Simulation summary

[r2SCAN meta-GGA] InGaZnO4 (amorphous, low density, 4.75 g/cm³), In atom (bonded to 4 O; to 5 O without the defect; 2.46 Å from the defect) at an O vacancy holding one H (charge +1; as H on metal; the missing O was bonded to 2 In and 1 Ga; nearest metals Ga at 1.9 Å, In at 2.1 Å, In at 2.5 Å, Ga at 3.3 Å and In at 3.7 Å) (remark: not checked against measurements; a learned potential made the glass; without the cell's charged background, about 0.2 eV higher per unit of positive charge; with the core hole its sign may differ): initial-state In 1s core-level binding energy shift relative to the In average in the defect-free film = 0.65 eV, change in the atom's initial-state In 1s binding energy on introducing the defect = 0.64 eV